Calculated properties

According to rev-vdW-DF2, the TDMAHf/Ru(0001) adsorption system (bare surface) (non-dissociative adsorption, θ = 0.99 nm⁻²) has a shortest interfacial Hf-Ru bond, adsorbate Hf to substrate Ru of 2.87 angstrom.